First-principles data

r2SCAN meta-GGA predicts that rubidium thallium lead fluoride (RbTlPbF4) (I4mm) has a DOS effective mass m_d* of the conduction band of 2.5 m_e, a 300 K effective density of conduction-band states N_C of 9.7e+19 cm⁻³, a splitting between the lowest and second-lowest conduction bands of 0.41 eV, an effective mass (holes) of 2.8 m_e, a valence-band density-of-states effective mass of 6.8 m_e and an effective density of states in the valence band at 300 K of 4.5e+20 cm⁻³.

r2SCAN+U predicts that vanadium oxide (VO2) (P-1) has a DOS effective mass m_d* of the conduction band of 1.8 m_e, a 300 K effective density of conduction-band states N_C of 6.3e+19 cm⁻³, a splitting between the lowest CB and the next like-spin CB of 0.06 eV, an energy of the opposite-spin conduction band minimum above the CBM of 0.86 eV, an effective mass (holes) of 6.6 m_e and a valence-band density-of-states effective mass of 7.4 m_e.

r2SCAN+rVV10 gives cesium europium chloride (Cs3Eu2Cl9) (P-3m1) a DOS effective mass m_d* of the conduction band of 3.1 m_e, a 300 K effective density of conduction-band states N_C of 1.4e+20 cm⁻³, a splitting between the lowest CB and the next like-spin CB of 0.15 eV, an energy of the opposite-spin conduction band minimum above the CBM of 4.04 eV, an effective mass (holes) of 3.0 m_e and a valence-band density-of-states effective mass of 3.5 m_e.

r2SCAN+U+rVV10 predicts that VCl2·2H2O (C2/m) has a DOS effective mass m_d* of the conduction band of 4.0 m_e, a 300 K effective density of conduction-band states N_C of 2e+20 cm⁻³, a splitting between the lowest CB and the next like-spin CB of 0.55 eV, an effective mass (holes) of 38 m_e, a valence-band density-of-states effective mass of 18 m_e and an effective density of states in the valence band at 300 K of 1.9e+21 cm⁻³.

r2SCAN meta-GGA predicts that KC4O2F2 (P2/c) has a DOS effective mass m_d* of the conduction band of 2.5 m_e, a 300 K effective density of conduction-band states N_C of 9.7e+19 cm⁻³, a splitting between the lowest and second-lowest conduction bands of 0.04 eV, an effective mass (holes) of 20 m_e, a valence-band density-of-states effective mass of 16 m_e and an effective density of states in the valence band at 300 K of 1.6e+21 cm⁻³.

r2SCAN+rVV10 predicts that BiSr2BaNa3Sb2 (Amm2) has a DOS effective mass m_d* of the conduction band of 0.51 m_e, a 300 K effective density of conduction-band states N_C of 9.1e+18 cm⁻³, a splitting between the lowest and second-lowest conduction bands of 0.06 eV, an effective mass (holes) of 0.54 m_e, a valence-band density-of-states effective mass of 0.75 m_e and an effective density of states in the valence band at 300 K of 1.6e+19 cm⁻³.

r2SCAN+rVV10 gives YSbSe3 (R-3) a DOS effective mass m_d* of the conduction band of 4.1 m_e, a 300 K effective density of conduction-band states N_C of 2.1e+20 cm⁻³, a splitting between the lowest and second-lowest conduction bands of 0.01 eV, an effective mass (holes) of 0.68 m_e, a valence-band density-of-states effective mass of 0.70 m_e and an effective density of states in the valence band at 300 K of 1.5e+19 cm⁻³.

r2SCAN meta-GGA gives lithium manganese sulfide (Li6MnS4) (P42/nmc) a DOS effective mass m_d* of the conduction band of 1.0 m_e, a 300 K effective density of conduction-band states N_C of 2.5e+19 cm⁻³, a splitting between the lowest CB and the next like-spin CB of 0.05 eV, an effective mass (holes) of 6.6 m_e, a valence-band density-of-states effective mass of 8.7 m_e and an effective density of states in the valence band at 300 K of 6.4e+20 cm⁻³.

r2SCAN+rVV10 predicts that MgHgCd2Se4 (I-42m) has a DOS effective mass m_d* of the conduction band of 0.12 m_e, a 300 K effective density of conduction-band states N_C of 1e+18 cm⁻³, a splitting between the lowest and second-lowest conduction bands of 2.31 eV, an effective mass (holes) of 0.86 m_e, a valence-band density-of-states effective mass of 1.9 m_e and an effective density of states in the valence band at 300 K of 6.5e+19 cm⁻³.

r2SCAN meta-GGA gives Ga2Ag2GeO6 (C2/m) a DOS effective mass m_d* of the conduction band of 0.41 m_e, a 300 K effective density of conduction-band states N_C of 6.7e+18 cm⁻³, a splitting between the lowest and second-lowest conduction bands of 4.05 eV, an effective mass (holes) of 2.0 m_e, a valence-band density-of-states effective mass of 3.5 m_e and an effective density of states in the valence band at 300 K of 1.6e+20 cm⁻³.

r2SCAN+rVV10 predicts that rubidium lead chloride (Rb2PbCl4) (Pbam) has a DOS effective mass m_d* of the conduction band of 2.2 m_e, a 300 K effective density of conduction-band states N_C of 8.4e+19 cm⁻³, a splitting between the lowest and second-lowest conduction bands of 0.00 eV, an effective mass (holes) of 1.7 m_e, a valence-band density-of-states effective mass of 1.8 m_e and an effective density of states in the valence band at 300 K of 6.2e+19 cm⁻³.

r2SCAN meta-GGA predicts that copper indium tin sulfide (CuInSnS4) (Imma) has a DOS effective mass m_d* of the conduction band of 0.39 m_e, a 300 K effective density of conduction-band states N_C of 6.1e+18 cm⁻³, a splitting between the lowest and second-lowest conduction bands of 0.00 eV, an effective mass (holes) of 1.2 m_e, a valence-band density-of-states effective mass of 4.9 m_e and an effective density of states in the valence band at 300 K of 2.7e+20 cm⁻³.

r2SCAN+rVV10 gives thallium silver magnesium selenide (TlAgMgSe2) (Cmme) a DOS effective mass m_d* of the conduction band of 0.45 m_e, a 300 K effective density of conduction-band states N_C of 7.7e+18 cm⁻³, a splitting between the lowest and second-lowest conduction bands of 0.34 eV, an effective mass (holes) of 0.46 m_e, a valence-band density-of-states effective mass of 0.48 m_e and an effective density of states in the valence band at 300 K of 8.2e+18 cm⁻³.

r2SCAN+rVV10 predicts that sodium barium phosphide (Na4BaP2) (R-3m) has a DOS effective mass m_d* of the conduction band of 0.19 m_e, a 300 K effective density of conduction-band states N_C of 2.1e+18 cm⁻³, a splitting between the lowest and second-lowest conduction bands of 1.32 eV, an effective mass (holes) of 1.1 m_e, a valence-band density-of-states effective mass of 3.0 m_e and an effective density of states in the valence band at 300 K of 1.3e+20 cm⁻³.

r2SCAN meta-GGA predicts that lithium tantalum iridium antimonide (LiTa3Ir4Sb4) (I-42m) has a DOS effective mass m_d* of the conduction band of 0.51 m_e, a 300 K effective density of conduction-band states N_C of 9e+18 cm⁻³, a splitting between the lowest and second-lowest conduction bands of 0.27 eV, an effective mass (holes) of 0.99 m_e, a valence-band density-of-states effective mass of 3.4 m_e and an effective density of states in the valence band at 300 K of 1.6e+20 cm⁻³.

r2SCAN meta-GGA predicts that Ce3Si2S8Cl (C2/c) has a DOS effective mass m_d* of the conduction band of 33 m_e, a 300 K effective density of conduction-band states N_C of 4.8e+21 cm⁻³, a splitting between the lowest CB and the next like-spin CB of 0.00 eV, a valence-band density-of-states effective mass of 31 m_e, an effective density of states in the valence band at 300 K of 4.3e+21 cm⁻³ and an energy separation to the next valence band of the same spin of 0.00 eV.

r2SCAN+rVV10 gives C22H30N12NiO8 (P-1) a DOS effective mass m_d* of the conduction band of 4.0 m_e, a 300 K effective density of conduction-band states N_C of 2e+20 cm⁻³, a splitting between the lowest CB and the next like-spin CB of 0.13 eV, an energy of the opposite-spin conduction band minimum above the CBM of 0.02 eV, a valence-band density-of-states effective mass of 12 m_e and an effective density of states in the valence band at 300 K of 1e+21 cm⁻³.

r2SCAN+rVV10 predicts that C9H14Cl3HgN (Ama2) has a DOS effective mass m_d* of the conduction band of 1.6 m_e, a 300 K effective density of conduction-band states N_C of 5.2e+19 cm⁻³, a splitting between the lowest and second-lowest conduction bands of 0.30 eV, an effective mass (holes) of 2.9 m_e, a valence-band density-of-states effective mass of 3.9 m_e and an effective density of states in the valence band at 300 K of 2e+20 cm⁻³.

r2SCAN meta-GGA predicts that rubidium sodium rhodium hydride (RbNa2RhH6) (P-3m1) has a DOS effective mass m_d* of the conduction band of 0.63 m_e, a 300 K effective density of conduction-band states N_C of 1.3e+19 cm⁻³, a splitting between the lowest and second-lowest conduction bands of 2.44 eV, an effective mass (holes) of 21 m_e, a valence-band density-of-states effective mass of 34 m_e and an effective density of states in the valence band at 300 K of 4.9e+21 cm⁻³.

r2SCAN+rVV10 gives rubidium holmium hafnium sulfide (Rb2Ho2HfS6) (C2/m) a DOS effective mass m_d* of the conduction band of 0.93 m_e, a 300 K effective density of conduction-band states N_C of 2.2e+19 cm⁻³, a splitting between the lowest and second-lowest conduction bands of 0.46 eV, an effective mass (holes) of 0.83 m_e, a valence-band density-of-states effective mass of 1.9 m_e and an effective density of states in the valence band at 300 K of 6.4e+19 cm⁻³.

r2SCAN+U+rVV10 gives Mg4NiO4(OH)2 (P-3m1) a DOS effective mass m_d* of the conduction band of 6.8 m_e, a 300 K effective density of conduction-band states N_C of 4.4e+20 cm⁻³, a splitting between the lowest CB and the next like-spin CB of 0.10 eV, an energy of the opposite-spin conduction band minimum above the CBM of 0.14 eV, an effective mass (holes) of 2.7 m_e and a valence-band density-of-states effective mass of 3.0 m_e.

r2SCAN meta-GGA predicts that cerium scandium sulfide (CeScS3) (Pnma) has a DOS effective mass m_d* of the conduction band of 16 m_e, a 300 K effective density of conduction-band states N_C of 1.5e+21 cm⁻³, a splitting between the lowest CB and the next like-spin CB of 0.00 eV, a valence-band density-of-states effective mass of 30 m_e, an effective density of states in the valence band at 300 K of 4.2e+21 cm⁻³ and an energy separation to the next valence band of the same spin of 0.00 eV.

r2SCAN meta-GGA gives nickel indium chromium sulfide (NiInCr4S8) (F-43m) a DOS effective mass m_d* of the conduction band of 2.1 m_e, a 300 K effective density of conduction-band states N_C of 7.8e+19 cm⁻³, a splitting between the lowest CB and the next like-spin CB of 0.04 eV, an effective mass (holes) of 4.7 m_e, a valence-band density-of-states effective mass of 7.3 m_e and an effective density of states in the valence band at 300 K of 5e+20 cm⁻³.

r2SCAN+U gives RbMnF4·H2O (C2/c) a DOS effective mass m_d* of the conduction band of 6.5 m_e, a 300 K effective density of conduction-band states N_C of 4.2e+20 cm⁻³, a splitting between the lowest CB and the next like-spin CB of 0.00 eV, an energy of the opposite-spin conduction band minimum above the CBM of 0.04 eV, an effective mass (holes) of 27 m_e and a valence-band density-of-states effective mass of 14 m_e.